First-principles data

formula & system & functional & remark & result \\
\hline
V_N defect in the interface region of Si$_2$N$_2$O on Si(001) & 4.3 Å into the amorphous Si2N2O from interface 1, total charge +1, reaction: among the atoms of the N vacancy + H2, a step that breaks Si-Si and H-H and forms N-Si, Si-H, Si-H and Si-H & r²SCAN & one path at one site in one model; a more direct path may be much lower; the H2 is bound to the site; not checked against measurements & forward energy barrier 0.03 eV; E$_{TS}$ − E$_{FS}$ 1.01 eV \\
dissociation of adsorbed C$_2$H$_2$ into adsorbed CHC and H on Ir(211) & - & optB88-vdW//rev-vdW-DF2 & not checked against measurements & ΔE$_r$ (each adsorbed species calculated separately) -0.29 eV \\